Calculated properties

[HSE06-D3(BJ)//r2SCAN+rVV10] hydroxylated α-Al2O3(0001) surface bearing 15.3 bridging OH per nm², reaction O-AlMeCl* + N2O → O-AlCl(OMe)* + N2 (oxidant's insertion; following O-H* + AlMe2Cl → O-AlMeCl* + CH4; the grafted Al is bonded to one O and two OH of the surface), 1.37 nm² cell: lowest unoccupied eigenvalue of the final-state slab (E_vac = 0, any gas-phase product removed) = -1.15 eV
[r2SCAN+rVV10//rev-vdW-DF2] the reaction HCHO* → CH2* + O* on Mo(110) precovered with 10.7 O per nm², 1.12 nm² cell (remark: the same calculation in rev-vdW-DF2 missed its lab check on clean surfaces' barriers; the layer has a lower arrangement that the search missed): barrier height from the adsorbed reactant to the transition state = 0.96 eV, change in transition-state energy from the clean surface, with both energies relative to the gas = 0.91 eV
[rev-vdW-DF2//r2SCAN+rVV10] CuCl(110) surface, reaction Cu* + Cl* + HBr(g) → CuBr* + HCl(g) at a top Cu atom (originally bonded to 3 Cl), 1.60 nm² cell (remark: not checked against measurements; the whole slab distorted, so it may not be the real surface): ΔE of ligand uptake = -0.24 eV
[LDA on r2SCAN+rVV10 geometries] freestanding Hf0.5Zr0.5O2 membrane with (001) faces and 6 cation layers, derived from the tetragonal P42/nmc polymorph, indexed on a 3.6 × 3.6 × 5.2 Å cell, Hf and Zr in alternate planes, at +1.5% biaxial strain, bare (remark: not checked against measurements; it may have no barrier to the lower form; only metastable): surface energy per unit area (mean of both faces, relative to the equally strained crystal) = 1.6 J/m^2, total energy minus that of the strain-free bulk P21/c structure = 585.1 meV per cation, unsigned vacuum potential jump ΔV_vac between opposite faces = 0.00 eV
[RPBE//rev-vdW-DF2] the reaction Si3H8* → SiH3SiH2SiH2* + H* on Si-terminated TaSi2(10-12) precovered with 11.8 Si per nm², 1.53 nm² cell (remark: not checked against measurements): reaction energy relative to isolated adsorbed species, without coadsorbate interactions = -1.30 eV
[r2SCAN] amorphous In-Zn oxide (In:Zn = 1:5), O atom (bonded to 4 Zn; 3.47 Å from the defect) at an O vacancy (charge +2; the missing O was bonded to 1 In and 3 Zn; nearest metals Zn at 1.7 Å, Zn at 1.9 Å, Zn at 2.5 Å, In at 2.7 Å and Zn at 3.3 Å) (remark: such values missed their lab check; a learned potential made the glass; includes a lasting rearrangement of the glass): ¹⁷O QCC (C_Q) = 2.83 MHz, asymmetry parameter of the nuclear quadrupole interaction = 0.66
[HSE06] substitutional N on an O site with added H near the amorphous Al2O3/amorphous InGa3Zn2O8 interface, 6.3 Å into the amorphous InGa3Zn2O8 from interface 1 (remark: one site in one model; the glass itself may hold the carrier; the passivant doesn't stay bonded at the defect; includes a wider rearrangement of the stack; an unsure charge correction; this method missed its lab check): E(+5/+4) − EV, with EV of amorphous InGa3Zn2O8 = 2.63 eV, E(+5/0) − EV, with EV of amorphous InGa3Zn2O8 = 2.66 eV, E(+4/0) − EV, with EV of amorphous InGa3Zn2O8 = 2.66 eV
[LAK on r2SCAN geometries] amorphous InGaZnO_x (In/Ga/Zn molar ratio 3/2/1), O atom (neighbours Zn at 1.94 Å (which has 4 O), Zn at 1.95 Å (4 O), In at 2.15 Å (4 O), In at 2.46 Å (6 O); 2.62 Å from the defect) at an O vacancy holding one H (charge -1; as H on metal; the missing O was bonded to 1 In, 1 Ga and 1 Zn; nearest metals Zn at 1.9 Å, Ga at 1.9 Å, In at 2.2 Å, Ga at 3.2 Å and In at 3.7 Å) (remark: such values missed their lab check; a learned potential made the glass; metals trap two of the electrons, and in HSE06 such forms are almost never as stable as charge +1): ¹⁷O QCC (C_Q) = 2.94 MHz, asymmetry parameter of the nuclear quadrupole interaction = 0.24
[r2SCAN] elemental rhodium (space group Fm-3m), freestanding 3.08 nm (111) film, 14 atomic layers, with 8 O atoms/nm² adsorbed in an ordered layer on the top face, 300 K, current along [10-1] (remark: not checked against measurements): Sharvin conductance per unit width with EF shifted by -0.2 eV = 64.7 G₀/nm, Sharvin conductance per unit width with EF shifted by -0.1 eV = 63.8 G₀/nm, Sharvin conductance per unit width with EF shifted by +0.1 eV = 59.5 G₀/nm, Sharvin conductance per unit width with EF shifted by +0.2 eV = 59.1 G₀/nm
[harmonic transition-state theory on r2SCAN+rVV10//rev-vdW-DF2] reaction NiCp(NO)* → Ni(cyclo[CCHCHCHCH])(NO)* + H* on Ni-terminated δ-Ni2Si(100) (axes b < a < c) precovered with 3.8 Cl per nm², 1.05 nm² cell (remark: the same calculation in rev-vdW-DF2 missed its lab check on clean surfaces' barriers; the layer rearranges into a higher form than its reference, and a lower one may exist; no saddle was found on the path; may be too fast, as any rise to the separated fragments isn't counted): log10 of the reactive sticking coefficient at 300 °C, neglecting site blocking by the layer = 0.0
[r2SCAN] rearranged form of amorphous Si3N4 with NH2 and NH, then modified (added HF: 1.7 per nm²), recoil ejection of Si(NH2)2 from the surface, kick along the outward normal to the group Si(NH2)2 as a whole, which has 2 Si-N bonds to the surface and whose Si lies 1.98 Å below the highest atom, 1.16 nm² cell at 0 K (remark: not checked against measurements; a learned potential made the glass): rigid separation energy of neutral Si(NH2)2 from the surface (no atoms relaxed) = 8.83 eV
[BEEF-vdW on rev-vdW-DF2 geometries] unmodified gold (111), ordered monolayer of the thiol C6H5F9S (R-SH → RS* + ½ H2, R = 1H,1H,2H,2H-perfluorohexyl), 2.29 molecules per nm², 1 per cell (remark: not checked against measurements; without the metal adatoms that real thiolates bind; without the herringbone reconstruction): energy change per molecule on reaction of the gas with the uncoated surface (negative if energy is released) = -0.58 eV
[rev-vdW-DF2] elementary step Ti(C6H6)2* → Ti(C6H6)* + C6H6* on the Si-terminated C54-TiSi2(111) slab bearing 13.2 H per nm², 1.82 nm² cell (remark: this method missed its lab check on clean surfaces' barriers; the surface itself rearranges; the layer rearranges into a lower form than its reference; the layer has a lower arrangement that the search missed; counts from the reactant's rearranged layer; the search may have missed a lower arrangement of the layer; may include a further rebuilding of the surface; DFT didn't follow the whole path; the saddle is mainly another motion than the bond's breaking): barrier height from the adsorbed reactant to the transition state = 0.65 eV
[PBEsol] Σ3 (112)[1-10] symmetric tilt grain boundary in bcc W, pulled along its normal at 0 K with the lateral lattice held, 20-site bicrystal 2.7 Å across at its narrowest with boundaries 13 Å apart, 450 eV cutoff, strain counted from the clean bicrystal's length, tension positive: normal stress σn (ε = 18%) = 46.2 GPa, normal stress σn (ε = 21%) = 48.4 GPa, normal stress σn (ε = 22.5%) = 49.3 GPa, normal stress σn (ε = 23.25%) = 49.6 GPa
[r2SCAN+rVV10] clean (0001) face of AlN in the (2×2) aluminum-adatom phase, reaction Al(CH3)3(g) → Al(CH3)2* + CH3* (dissociative adsorption; Al(CH3)2 goes to the Al rest atom and CH3 to the Al adatom) at an adatom and the nearest rest atom (bare Al and bare Al), 1.00 nm² cell: ΔZPE of adsorption prior to reaction = -0.01 eV
[HSE06 on r2SCAN geometries] amorphous ternary oxide containing indium and gallium in a mole ratio of 3 to 1, O atom (bonded to 2 In and 1 Ga; 2.87 Å from the defect) at interstitial H (charge -1; as H on metal; nearest metals Ga at 1.6 Å, In at 2.4 Å, In at 3.1 Å, In at 3.3 Å and Ga at 3.6 Å) (remark: such values missed their lab check; a learned potential made the glass; usually not the lowest form at this charge; includes a lasting rearrangement of the glass): ¹⁷O QCC (C_Q) = 3.72 MHz
[HSE06] antimonselite (diantimony triselenide), Gd at the Sb position (Gd_Sb), on the 4c site with 6 Se neighbours at a mean 2.95 Å (remark: the carriers may be the host's own; 4f levels left out): (2+/0) thermodynamic transition level above the valence band edge = 0.34 eV, (2+/0) thermodynamic transition level below the conduction band edge = 1.11 eV
[RPBE on r2SCAN geometries] RhAl (space group Pm-3m), Ga migration by the vacancy mechanism, on Rh's site, paired with a vacancy of Rh, rich limits set by the pure elements or spontaneous vacancies, ignoring other compounds (remark: the same calculation in r2SCAN missed its lab check; an upper bound; diffusion in real samples may be far faster): Rh-rich activation energy for diffusion via equilibrium vacancies = 4.49 eV, Al-rich activation energy for diffusion via equilibrium vacancies = 2.90 eV
[PBEsol on r2SCAN geometries] niobium trialuminide (space group I4/mmm), vacancy-mediated Zr diffusion, on Al's site, paired with a vacancy of Al (remark: not checked against measurements; activation energies built on it missed their lab check): Em in the (001) plane = 1.32 eV, upper bound on the 3D migration barrier = 1.82 eV, highest saddle-point energy for solute jumps, relative to the most stable solute–vacancy pair = 1.32 eV
[RPBE] diffusion of the pair of substitutional Ti and a vacancy on Ru sites along the Σ5 (310)[001] symmetric tilt grain boundary in CsCl-type RuAl (remark: not checked against measurements; not relaxed in its magnetic state): energy change on moving the defect from bulk RuAl to the boundary (negative if energetically favourable) = -1.86 eV
[HSE06 on r2SCAN geometries] amorphous In-Ga oxide (In:Ga = 1:2), O atom (neighbours Ga at 1.87 Å (which has 4 O), Ga at 1.89 Å (4 O), Ga at 1.93 Å (4 O); 1.67 Å from the defect) at an O vacancy (charge +2; the missing O was bonded to 1 In and 2 Ga; nearest metals Ga at 2.0 Å, Ga at 2.1 Å, In at 2.2 Å, Ga at 3.3 Å and Ga at 3.5 Å) (remark: such values missed their lab check; a learned potential made the glass): ¹⁷O QCC (C_Q) = 6.16 MHz, asymmetry parameter of the nuclear quadrupole interaction = 0.36
[CCSD(T)//ωB97X-D3(BJ)] gas-phase ligand-exchange reaction SiH2I2 + AlI3 → SiHI3 + AlHI2 (remark: not checked against measurements; its basis overbinds saddles with such heavy atoms, so the barrier is probably too low): activation enthalpy at 298 K relative to the separated reactants on the singlet surface = 67.4 kJ/mol
[r2SCAN] amorphous In-Ga-Zn oxide (In:Ga:Zn = 3:1:1), O atom (bonded to 4 In; 3.43 Å from the defect) at interstitial H (charge -1; as a hydroxyl; nearest metals In at 2.6 Å, Zn at 2.8 Å, In at 2.8 Å, In at 2.9 Å and In at 3.0 Å) (remark: such values missed their lab check; a learned potential made the glass; it may ionize in a larger cell; metals trap two of the electrons, and in HSE06 such forms are almost never as stable as charge +1; includes a lasting rearrangement of the glass; the sign means little, as η is near 1): ¹⁷O QCC (C_Q) = 1.97 MHz, asymmetry parameter of the nuclear quadrupole interaction = 0.94
[ωB97X-D3(BJ)] the reactant complex of the gas-phase protolysis Nb(NH2)Cl4 + NH3 → Nb(NH2)2Cl3 + HCl, singlet: S_rel (298 K, 1 bar, separated reactants as zero) = -134.2 J/(mol K), overall charge on the first reactant's atoms by Hirshfeld (stockholder) partitioning = -0.21 e